Computed values

amorphous-phase InGaZnO4, O atom (bonded to 3 In and 1 Zn; 2.53 Å from the defect) at an O vacancy holding one H (charge -1; as H on metal; the missing O was bonded to 3 In and 1 Zn; nearest metals Zn at 1.7 Å, In at 2.0 Å, In at 2.3 Å, In at 2.3 Å and Zn at 3.0 Å)
functional: LAK on r2SCAN geometries
remark: such values missed their lab check; a learned potential made the glass; it may ionize in a larger cell; metals trap two of the electrons, and in HSE06 such forms are almost never as stable as charge +1; the sign means little, as η is near 1
¹⁷O quadrupolar coupling constant C_Q: 1.67 MHz